| formula | system | functional | remark | result |
|---|---|---|---|---|
| OH-terminated amorphous SiO2 (4.1 OH nm⁻²) | reaction Mo(MeCp)(CO)2(NO) → Mo(MeCp)(CO)(NO)* + CO (Mo(MeCp)(CO)2(NO) = dicarbonyl(methylcyclopentadienyl)(nitrosyl)molybdenum) at a full inhibitor layer of bis(dimethylamino)dimethylsilane (bound by SiMe2(NMe2)2 + H* → SiC4H12N* + C2H7N; 2.1 per nm²), 1.45 nm² supercell | r2SCAN+rVV10 | not checked against measurements; one patch of a glass that a learned potential made; the slab has a lower form | reaction energy from the separated reactants to the adsorbed products 1.41 eV |
| OH-terminated amorphous HfO2 (6.7 OH nm⁻²) | reaction O-[C3H9Si]* + Y(MeCp)3 → O-Y(MeCp)2* + [C3H9Si]MeCp (Y(MeCp)3 = tris(methylcyclopentadienyl)yttrium) at a full inhibitor layer of (dimethylamino)trimethylsilane (bound by SiMe3(NMe2) + H* → SiC3H9* + C2H7N; 2.5 per nm²), less one molecule per cell,, 1.19 nm² supercell | r2SCAN+rVV10 | not checked against measurements; one patch of a glass that a learned potential made | reaction energy from the separated reactants to the adsorbed products 0.38 eV; overall reaction energy, separated reactants to separated products 1.04 eV |